* (100)-oriented Sn5SSe4 surface (No. 12), 12.1 Å film: HSE12 (remark: doubtful: the cells may differ in a second way, such as a distortion that only some of them made, so their differences needn't come from the stated change) E_vac − E_VBM 5.15 eV